First-principles data

Q: What does r2SCAN meta-GGA give for HfFe$_3$Ir$_8$ (space group No. 189)?
A: The largest atomic moment is 3.09 μB, the magnetisation is 0.00 T, the size of the spin polarisation at Fermi level is 0.0 % and the lead of parallel spins over the best other order is -12 meV per magnetic atom.

Task: estimate the r2SCAN+U+rVV10 result for KFe$_2$F$_6$ (space group No. 163).
Answer: calculated band gap 1.0 eV